DFT results

formula & space group & theory & remark & result \\
\hline
CaYPTe & R3m & RPA@r²SCAN & doubtful: it includes the strain energy of another functional's geometry & ΔHf -1.75 eV per atom \\
LaAsSb & P4/nmm & mBEEF & doubtful: it includes the strain energy of another functional's geometry & ΔHf -0.97 eV per atom \\
Hf3V2In3 & Immm & GGA-PBEsol & - & N(E) within ~0.2 eV of EF 1.040 states/eV per atom; modulus of rigidity (Hill average) 37.71 GPa; aggregate Young's modulus Y (VRH) 102.6 GPa; ν_VRH 0.360; isotropic aggregate VP 4.006 km/s; transverse acoustic velocity vT in polycrystalline form 1.872 km/s \\
CoFe3N4 & Fmm2 & r²SCAN & - & volume 9.3 Å3/atom \\
C4H4Cl2 & P-1 & HSE06+D3 & - & volume 13.9 Å3/atom \\
Ir7In & Fm-3m & r²SCAN & - & mass density 20.44 g cm⁻³; average nearest-neighbor distance 2.758 Å; a 7.800 Å; mean distance d_avg of the 12 nearest atoms from the Ir site 2.758 Å \\
CdRhTe & F-43m & HSE & doubtful: it includes the strain energy of another functional's geometry & ΔHf -0.34 eV per atom \\
ordered Ta0.5Nb0.5S2 & P1 & rev-vdW-DF2 & - & N(E) within ~0.4 eV of EF 0.667 states/eV per atom; energy relative to the Pm ordering 0.407 meV/atom \\